Computed values

Calculations on ordered TiS$_{1.2}$Te$_{0.8}$ (No. 156) with r2SCAN+D3(BJ) yield a volumetric mass density of 4.662 g/cm3, an average nearest-neighbor distance of 2.506 Å, a unit-cell parameter a of 3.541 Å, a c lattice constant of 30.91 Å and a mean first-shell distance ⟨R⟩ for the Ti site of 2.411 Å.

With DFT (PBEsol), we obtain for Nb$_{2}$Ga$_{3}$ (No. 63) a volumetric mass density of 8.147 g/cm3, an average nearest-neighbor distance of 2.518 Å, a unit-cell parameter a of 3.327 Å, a b of 24.42 Å, a c lattice constant of 3.963 Å and a mean first-shell distance ⟨R⟩ for the Nb site of 2.878 Å.

With r2SCAN+D3(BJ), we obtain for Ti3S2SeTe3 (R3) a volumetric mass density of 5.223 g/cm3, an average nearest-neighbor distance of 2.538 Å, a unit-cell parameter a of 6.245 Å, a c lattice constant of 18.91 Å and a Ti-site bond length averaged over the 6 nearest neighbours of 2.614 Å.

Calculations on Co2Sn3Pb (Pn-3m) with r2SCAN meta-GGA yield a volumetric mass density of 9.398 g/cm3, an average nearest-neighbor distance of 2.694 Å, a unit-cell parameter a of 6.221 Å and a Co-site bond length averaged over the 8 nearest neighbours of 2.694 Å.

With r2SCAN meta-GGA, we obtain for Ba$_{2}$In (No. 189) a volumetric mass density of 4.680 g/cm3, an average nearest-neighbor distance of 3.587 Å, a unit-cell parameter a of 9.118 Å, a c lattice constant of 5.757 Å and a mean first-shell distance ⟨R⟩ for the Ba site of 4.080 Å.

With DFT (PBEsol), we obtain for UNi2Si2 (P4/nmm) a volumetric mass density of 9.584 g/cm3, an average nearest-neighbor distance of 2.416 Å, a unit-cell parameter a of 3.938 Å, a c lattice constant of 9.195 Å and a mean first-shell distance ⟨R⟩ for the Ni site of 2.287 Å.

Calculations on FePdAs (No. 129) with r2SCAN meta-GGA yield a volumetric mass density of 8.825 g/cm3, an average nearest-neighbor distance of 2.574 Å, a unit-cell parameter a of 3.744 Å, a c lattice constant of 6.368 Å and an As-site bond length averaged over the 5 nearest neighbours of 2.571 Å.

With r2SCAN meta-GGA, we obtain for Pt$_{5}$Si$_{3}$ (No. 55) a volumetric mass density of 14.54 g/cm3, an average nearest-neighbor distance of 2.381 Å, a unit-cell parameter a of 6.135 Å, a b of 11.51 Å, a c lattice constant of 3.428 Å and a Si-site bond length averaged over the 12 nearest neighbours of 2.895 Å.

Calculations on Fe4LuBaO7 (I-4) with DFT (PBEsol) yield a volumetric mass density of 6.292 g/cm3, an average nearest-neighbor distance of 2.012 Å, a unit-cell parameter a of 6.163 Å, a c lattice constant of 9.000 Å and a Lu-site bond length averaged over the 6 nearest neighbours of 2.189 Å.

Calculations on VMo$_{2}$TaSe$_{8}$ (No. 156) with r2SCAN+rVV10 yield a volumetric mass density of 6.905 g/cm3, an average nearest-neighbor distance of 2.540 Å, a unit-cell parameter a of 3.357 Å, a c lattice constant of 26.01 Å and a Se-site bond length averaged over the 3 nearest neighbours of 2.540 Å.

Calculations on Sc$_{8}$Se$_{3}$ (No. 166) with r2SCAN+rVV10 yield a volumetric mass density of 3.890 g/cm3, an average nearest-neighbor distance of 2.887 Å, a unit-cell parameter a of 3.577 Å, a c lattice constant of 68.96 Å and a mean first-shell distance ⟨R⟩ for the Sc site of 2.971 Å.

With r2SCAN meta-GGA, we obtain for Co$_{4}$CuIn$_{3}$ (No. 123) a volumetric mass density of 9.327 g/cm3, an average nearest-neighbor distance of 2.592 Å, a unit-cell parameter a of 3.109 Å, a c lattice constant of 11.86 Å and a Cu-site bond length averaged over the 8 nearest neighbours of 2.502 Å.

With DFT (PBEsol), we obtain for MnTe (manganese(II) telluride) (No. 136) (remark: not the ground state) a volumetric mass density of 4.755 g/cm3, an average nearest-neighbor distance of 2.692 Å, a unit-cell parameter a of 7.510 Å, a c lattice constant of 4.521 Å and a Mn-site bond length averaged over the 4 nearest neighbours of 2.709 Å. Experimentally, MnTe (hexagonal, P63/mmc) has a density of 6 g/cm³ (298 K).

Calculations on VSnSe$_{4}$ (No. 12) with rev-vdW-DF2 yield a volumetric mass density of 5.836 g/cm3, an average nearest-neighbor distance of 2.547 Å, a unit-cell parameter a of 13.09 Å, a b of 3.579 Å, a c lattice constant of 6.736 Å and a conventional unit-cell parameter β of 118.9 degrees.

Calculations on ordered Sn$_{0.75}$Si$_{0.25}$ (No. 122) with r2SCAN meta-GGA yield a volumetric mass density of 6.468 g/cm3, an average nearest-neighbor distance of 2.839 Å, a unit-cell parameter a of 7.961 Å, a c lattice constant of 6.226 Å and a Si-site bond length averaged over the 6 nearest neighbours of 2.872 Å.

With DFT (PBEsol), we obtain for GdHgGa (P63/mmc) a volumetric mass density of 10.81 g/cm3, an average nearest-neighbor distance of 2.844 Å, a unit-cell parameter a of 4.612 Å, a c lattice constant of 7.132 Å and a Hg-site bond length averaged over the 3 nearest neighbours of 2.663 Å.